L12 Fe3Ga | DFT (r2SCAN) | intermediate-to-maximum principal plasma frequency ratio: 1 | solar absorptance of a flat surface: 35 % | visible light transmittance of a film 10 nm thick: 20 % | Q_LSP (−ε′/ε″) at 555 nm: 0.59 | reflectivity R(λ = 555 nm): 66 % | reflectance contrast between polarisations at 555 nm: 0 points